{"compound": "amorphous In-Zn oxide (In:Zn = 1:5)", "system": "Zn atom (bonded to 4 O; 3.70 Å from the defect) at an O vacancy (charge +2; the missing O was bonded to 2 In and 2 Zn; nearest metals Zn at 2.0 Å, In at 2.4 Å, Zn at 2.6 Å, In at 2.9 Å and Zn at 3.3 Å)", "method": "DFT-r2SCAN", "remark": "such values missed their lab check; a learned potential made the glass", "quadrupole coupling C_Q of ⁶⁷Zn [MHz]": -12.1, "field-gradient asymmetry η": 0.67}
{"compound": "bare θ-TaN(0001), ending in Ta", "system": "O atom (in C6MoO6; bonded to C, and to 3 Ta of the surface; one of 2 alike) of reacted Mo(CO)6 (split into C5MoO5 (on Ta) and CO (on Ta)), coverage 1.12 per nm²", "method": "RPBE ΔSCF on r²SCAN+rVV10 geometries", "remark": "not checked against measurements; the surface is metastable, as it has a lower form; other products may be lower", "core-level O 1s binding-energy shift (relative to O bonded to C in gaseous hexacarbonylmolybdenum, after adding the adsorbate-free surface's work function) [eV]": -2.11}
{"compound": "excess Rh atom in non-crystalline SrTiO3", "system": "charge 0, mean over cells", "method": "r²SCAN+rVV10 on r²SCAN geometries", "remark": "not checked against measurements; a learned potential made the glass", "barrier to migrate 10 Å from its lowest site [eV]": 1.45}
{"compound": "amorphous oxide of Ga and Zn in the atomic ratio 1:2", "system": "O atom (bonded to 2 Ga and 2 Zn; 3.79 Å from the defect) at an O vacancy holding one H (charge +1; as H on metal; the missing O was bonded to 4 Zn; nearest metals Zn at 1.7 Å, Zn at 2.0 Å, Zn at 2.2 Å, Zn at 2.7 Å and Zn at 3.2 Å)", "method": "LAK on r²SCAN geometries", "remark": "such values missed their lab check; a learned potential made the glass", "quadrupole coupling C_Q of ¹⁷O [MHz]": -3.17}
{"compound": "freestanding rutile-type SnO2 (P42/mnm) nanosheet with (110) faces and a thickness of 6 cation layers", "system": "2×1 cell, bare, doped with 2 Al for Sn and 1 O vacancy per 43 Å² cell, dopants in the second cation layer", "method": "r²SCAN+rVV10", "remark": "not checked against measurements", "mean effective coordination number of Al": 4.9, "mean bond length of Al [Å]": 1.887, "mean Bader charge of Al [e]": 2.51, "shortest distance from Al to Al [Å]": 3.25, "shortest distance from Al to O vacancy [Å]": 2.35, "mean change in the bond vectors far from the dopants [Å]": 0.01}
{"compound": "amorphous Ga-Zn oxide (Ga:Zn = 1:5)", "system": "Zn atom (bonded to 4 O; 3.83 Å from the defect) at interstitial H (charge -1; as H on metal; nearest metals Zn at 1.7 Å, Zn at 1.8 Å, Zn at 2.8 Å, Zn at 3.3 Å and Zn at 3.4 Å)", "method": "DFT-r2SCAN", "remark": "such values missed their lab check; a learned potential made the glass; usually not the lowest form at this charge; the sign means little, as η is near 1", "quadrupole coupling C_Q of ⁶⁷Zn [MHz]": 25.6, "field-gradient asymmetry η": 0.99}
{"compound": "ordered Hf0.5Zr0.5O2", "space_group": "#7", "system": "(Ta_{Hf} + V_{O}) complex, polar orthorhombic phase, Hf and Zr in alternate (001) planes, charge -2, spin 1/2, on the O site with 1 Hf and 2 Zr at a mean 2.11 Å, about C1 symmetry, nucleus: O with 2 Zr at 2.03 to 2.16 Å and 1 Hf at 2.09 Å, 3.61 Å from the atom with the most spin", "method": "r²SCAN on HSE06 geometries", "remark": "the sign means little, as η is near 1", "quadrupole coupling eQVzz/h of ¹⁷O [MHz]": 1.05}
{"compound": "reaction Co(acac)* + H* → Co* + Hacac* on Co/Si-terminated CoSi2(110)", "system": "Hacac: acetylacetone (enol), acac: acetylacetonate", "method": "r²SCAN+rVV10//rev-vdW-DF2", "remark": "this method puts whole depositions too far uphill", "reaction energy (each species adsorbed separately) [eV]": -0.23}
{"compound": "RhAl", "space_group": "Pm-3m", "system": "Br migration by the interstitial mechanism, under 1 bar each of HBr and H2, as if the solution stayed dilute and no compound formed", "method": "RPBE + harmonic transition-state theory on rescaled r²SCAN geometries and vibrations", "remark": "not checked against measurements; the small cell strains the interstitial, raising its energy; the small cell strains the saddle, raising its energy", "log10 of the permeability in atoms/(m s) (100 °C)": -117.5, "log10 of the permeability in atoms/(m s) (400 °C)": -57.6, "log10 of the permeability in atoms/(m s) (800 °C)": -29.7}
{"compound": "low-cristobalite SiO2(101) carrying 4.9 single (Q³) SiOH groups per 100 Å²", "system": "reaction O-WF3(OH)2* + H2O → O-WF2(OH)3* + HF (co-reactant's ligand exchange; following O-H* + WF6 → O-WF5* + HF and then O-WF5* + H2O → O-WF4(OH)* + HF and then O-WF4(OH)* + H2O → O-WF3(OH)2* + HF; the grafted W is bonded to one O of the surface), 1.63 nm² cell", "method": "r²SCAN+rVV10", "remark": "not checked against measurements", "adsorption energy before reaction (negative if bound) [eV]": -0.84, "reaction energy (from the separated reactants to the separated products) [eV]": 0.39, "reaction energy (from the separated reactants to the separated products, at the best site found) [eV]": 0.31, "reaction energy (from the separated reactants to the adsorbed products, before desorption) [eV]": -0.22, "desorption energy of the gaseous product [eV]": 0.61}
{"compound": "gaseous VCl3(NiPr2)", "system": "name: trichloro(diisopropylamido)vanadium", "method": "ωB97M-V//ωB97X-D3(BJ)", "remark": "not checked against measurements", "vertical electron affinity [eV]": 2.51, "adiabatic electron affinity [eV]": 3.07}
{"compound": "4H-SiC", "space_group": "#186", "system": "(B_{Si} + Mg_{Si}) complex, 4H polytype, charge -2, C1 symmetry, local vibrational mode: the 2nd highest of 3, in a phonon gap", "method": "PBEsol at r²SCAN's lattice", "remark": "its lab check passed, but had no case like this", "harmonic wavenumber [cm-1]": 687}
{"compound": "amorphous In-Ga-Zn oxide (In:Ga:Zn = 10:1:1)", "system": "Zn atom (bonded to 5 O; to 4 O without the defect; 3.19 Å from the defect) at an O vacancy with one H 2.5 Å away (charge -1; as H on metal; the missing O was bonded to 3 In and 1 Ga; the metals nearest to the vacant site are Ga at 1.6 Å, In at 2.1 Å, In at 2.2 Å, In at 2.4 Å and In at 3.6 Å)", "method": "HSE06 on r²SCAN geometries", "remark": "such values missed their lab check; a learned potential made the glass; the structure isn't a minimum in HSE06; metals trap two of the electrons, and in HSE06 such forms are almost never as stable as charge +1", "quadrupole coupling C_Q of ⁶⁷Zn [MHz]": 25.0}
{"compound": "wurtzite AlN", "system": "Ni_{Al} defect, charge 0, spin 3/2, about C3v symmetry, nucleus: Ni with 4 N at 1.93 to 1.95 Å, part of the defect and with the most spin", "method": "r²SCAN on HSE06 geometries", "remark": "transition-metal guests' couplings missed their lab check; the orbital term is left out, and may be large", "axial ⁶¹Ni hyperfine coupling b (A∥ = a + 2b) [MHz]": 2.21}
{"compound": "adsorbed XeF2 on a bare monoclinic HfO2 (001) surface", "system": "coverage 0.95 per nm², reacted: split into Xe (on Hf) and 2 × F (on Hf), 2 Xe-F bonds opened", "method": "ωB97M-V//r²SCAN+rVV10", "remark": "not checked against measurements; the surface is metastable, as it has a lower form; other products may be lower", "reactive adsorption energy from the gas (negative if exothermic) [eV]": -5.06}
{"compound": "SiH2I2 adsorbed on Si-terminated MnP-type RhSi(011) (axes b < a < c) precovered with 12.6 Si per nm²", "system": "1.58 nm² cell", "method": "rev-vdW-DF2", "remark": "the search may have missed a lower arrangement of the layer", "longest I-Si bond length within the adsorbate [Å]": 2.48, "Si-H bond length within the adsorbate [Å]": 1.49}
{"compound": "amorphous phase of In-Ga-Zn-O with 2:3:1 cation stoichiometry", "system": "O atom (bonded to 2 In and 1 Ga; 2.68 Å from the defect) at an O vacancy holding two H (charge 0; as two H on metals; the missing O was bonded to 2 In and 2 Ga; nearest metals Ga at 2.2 Å, In at 2.3 Å, In at 2.4 Å, Ga at 2.5 Å and In at 3.4 Å)", "method": "DFT-r2SCAN", "remark": "not checked against measurements; a learned potential made the glass; with the core hole its sign may differ", "initial-state O 1s binding-energy shift (relative to its element's mean in the defect-free film) [eV]": 0.04, "initial-state O 1s binding-energy shift (relative to the same atom without the defect) [eV]": -0.04}
{"compound": "monoclinic ZrO2", "space_group": "#14", "system": "(La_{Zr} + N_{O}) complex, charge 0, on the O site with 4 Zr at 2.15 to 2.27 Å, atom: N with 1 O at 1.52 Å, 3 Zr at 2.11 to 2.38 Å and 1 La at 2.48 Å, part of the defect", "method": "PBEsol ΔSCF on r²SCAN geometries", "remark": "such values missed their lab check", "core-level N 1s binding-energy shift (relative to N on O's site at charge -1) [eV]": 2.83}
{"compound": "P-4m2 InAlP2 doped with 1.4×10^21 cm^-3 Se on P sites (6.25% substitution)", "system": "ordered alloy, periodic array of neutral dopants, at the undoped r2SCAN lattice, no spin-orbit coupling", "method": "HSE06 on r²SCAN geometries", "remark": "not checked against measurements", "energy of the conduction valley at 0.21 of the way from Γ to Z relative to the band edge (undoped host) [eV]": 0.135, "change on doping in the energy of the conduction valley at 0.21 of the way from Γ to Z relative to the band edge [eV]": -0.004, "energy of the conduction valley at R relative to the band edge (undoped host) [eV]": 0.323, "change on doping in the energy of the conduction valley at R relative to the band edge [eV]": -0.002}
{"compound": "zinc-blende Si0.5Ge0.5", "system": "(Sn_{Ge} + V_{Si}) complex, an ordered alloy, charge -1, spin 1/2, about Cs symmetry, nucleus: Ge with 3 Si at 2.40 to 2.46 Å and 1 Sn at 2.94 Å, 3.75 Å from the atom with the most spin", "method": "DFT-HSE06", "remark": "sensitive to the k-mesh", "net spin on the atom (in its Voronoi cell) [electrons]": -0.033, "net s spin on the atom (in its PAW sphere) [electrons]": -0.010, "net p spin on the atom (in its PAW sphere) [electrons]": -0.014, "net d spin on the atom (in its PAW sphere) [electrons]": 0.001}
{"compound": "amorphous phase of In-Ga-Zn-O with 1:4:1 cation stoichiometry", "system": "O atom (bonded to 1 In and 2 Ga; 3.83 Å from the defect) at an O vacancy (charge +2; the missing O was bonded to 1 In and 2 Ga; nearest metals Ga at 2.6 Å, In at 2.6 Å, Ga at 2.8 Å, Ga at 3.0 Å and Ga at 3.2 Å)", "method": "LAK on r²SCAN geometries", "remark": "such values missed their lab check; a learned potential made the glass", "quadrupole coupling C_Q of ¹⁷O [MHz]": 5.53}
{"compound": "scission of surface-bound HCOOH into surface-bound HCO and OH on Ru(0001) predosed with F to 11.8 atoms/nm²", "system": "1.02 nm² cell", "method": "rev-vdW-DF2", "remark": "the barrier may be too high, as the path starts above the reactants' lowest state", "C-O distance in the transition state (breaking bond) [Å]": 2.09, "magnitude of the transition state's imaginary frequency (rigid slab) [cm-1]": 202, "net Bader charge on the adsorbate in the transition state [e]": -0.29, "zero-point correction to the forward barrier [eV]": -0.11}
{"compound": "2H-MoTe2", "space_group": "#194", "system": "Sr_{Mo} defect, in the growth that favours it most, with chemical potentials relative to the elements of -4.04 eV for Sr and -0.92 eV for Mo", "method": "r²SCAN+rVV10 with HSE06 band edges", "remark": "not converged with the cell's size; not checked against measurements", "formation energy with Fermi level at valence band top (charge 0) [eV]": 4.95}
{"compound": "Pt(CO) adsorbed on Si-terminated PtSi(011) (axes b < a < c) precovered with 15.8 Si per nm²", "system": "1.58 nm² cell", "method": "r²SCAN+rVV10//rev-vdW-DF2", "remark": "the same calculation in rev-vdW-DF2 missed its lab check on clean surfaces; the surface itself rearranges; the search may have missed a lower arrangement of the layer", "formation energy (against Pt(s), CH4(g), H2O(g) and H2(g)) [eV]": 0.44, "change in adsorption energy from the clean surface (positive if weaker) [eV]": -0.85}